DFT results

Compound  Method  Work of separation [J m-2]  Closest atomic contact across the interface [Å]  CPD [eV]
P63/mmc NiAs(10-10) on Fm-3m Cu(110), fit 2  r2SCAN+rVV10  2.44  2.33  0.557